| Formula | Case | Method | Remark | Result |
|---|---|---|---|---|
| gas-phase reaction MoO2Br2 → MoOBr2 + O | - | CCSD(T)//PBE0-D3(BJ) | not checked against measurements | BDE at 298 K 587.4 kJ/mol |
| gas-phase reaction Se(nPr)2 → Se(nPr) + nPr | - | CCSD(T)//PBE0-D3(BJ) | - | BDE at 298 K 270.8 kJ/mol |
| the gas-phase reaction HfCl4(NH3) → HfCl4 + NH3 | - | ωB97M-V//PBE0-D3(BJ) | not checked against measurements | BDE at 298 K 96.1 kJ/mol; reaction free energy at 298 K and 1 bar 56 kJ/mol; reaction free energy at 500 K and 1 bar 29 kJ/mol; reaction free energy at 700 K and 1 bar 2 kJ/mol |
| the gas-phase reaction InH2(vinyl) → InH2 + vinyl | - | ωB97M-V//PBE0-D3(BJ) | not checked against measurements | BDE at 298 K 306.1 kJ/mol; reaction free energy at 298 K and 1 bar 259 kJ/mol; reaction free energy at 500 K and 1 bar 227 kJ/mol; reaction free energy at 700 K and 1 bar 196 kJ/mol |
| the gas-phase reaction TaF4(OSiMe3) → TaF4 + OSiMe3 | - | ωB97M-V//PBE0-D3(BJ) in PySCF | not checked against measurements | BDE at 298 K 517.6 kJ/mol |
| gas-phase reaction SeCl(OiPr) → SeCl + OiPr | - | ωB97M(2)//PBE0-D3(BJ) | not checked against measurements | BDE at 298 K 246.2 kJ/mol |
| the gas-phase reaction PtCpMe3 → PtMe3 + Cp | - | ωB97M-V//PBE0-D3(BJ) | not checked against measurements | BDE at 298 K 308.2 kJ/mol; reaction free energy at 298 K and 1 bar 244 kJ/mol; reaction free energy at 500 K and 1 bar 201 kJ/mol; reaction free energy at 700 K and 1 bar 158 kJ/mol |
| gas-phase reaction Mg(allyl)2 → Mg(allyl) + allyl | - | ωB97M-V//PBE0-D3(BJ) | not checked against measurements | BDE at 298 K 225.2 kJ/mol; reaction free energy at 298 K and 1 bar 175 kJ/mol; reaction free energy at 500 K and 1 bar 139 kJ/mol; reaction free energy at 700 K and 1 bar 103 kJ/mol |
| gas-phase reaction WCl2(OH)4 → WCl2(OH)3 + OH | - | CCSD(T)//PBE0-D3(BJ) | not checked against measurements | BDE at 298 K 308.7 kJ/mol |
| gas-phase reaction TaCl4(OtBu) → TaCl4 + OtBu | - | ωB97M-V//PBE0-D3(BJ) | not checked against measurements | BDE at 298 K 395.9 kJ/mol; reaction free energy at 298 K and 1 bar 341 kJ/mol; reaction free energy at 500 K and 1 bar 302 kJ/mol; reaction free energy at 700 K and 1 bar 263 kJ/mol |
| the gas-phase reaction NiCl2 → NiCl + Cl | - | ωB97M-V//PBE0-D3(BJ) | - | BDE at 298 K 360.4 kJ/mol; reaction free energy at 298 K and 1 bar 324 kJ/mol; reaction free energy at 500 K and 1 bar 297 kJ/mol; reaction free energy at 700 K and 1 bar 271 kJ/mol |
| gas-phase reaction TeMeCl → TeMe + Cl | - | ωB97M-V//PBE0-D3(BJ) | spin-orbit coupling is treated only roughly | BDE at 298 K 256.9 kJ/mol; reaction free energy at 298 K and 1 bar 223 kJ/mol; reaction free energy at 500 K and 1 bar 200 kJ/mol; reaction free energy at 700 K and 1 bar 176 kJ/mol |
| the gas-phase reaction Ru(CO)4(py) → Ru(CO)3(py) + CO | py: pyridine | PBE0-D3(BJ) | this method missed its lab check | BDE at 298 K 122.8 kJ/mol; ΔS of reaction at T = 298 K and p = 1 bar 150 J/(mol K) |
| gas-phase reaction SiH3Cl → SiH3 + Cl | - | r2SCAN-D4//PBE0-D3(BJ) | - | BDE at 298 K 442.6 kJ/mol |
| gas-phase reaction SnF4(NCMe) → SnF4 + MeCN | NCMe: acetonitrile | CCSD(T)//PBE0-D3(BJ) | not checked against measurements | BDE at 298 K 69.9 kJ/mol |
| the gas-phase reaction PCl → P + Cl | - | ωB97M(2)//PBE0-D3(BJ) | - | BDE at 298 K 317.0 kJ/mol |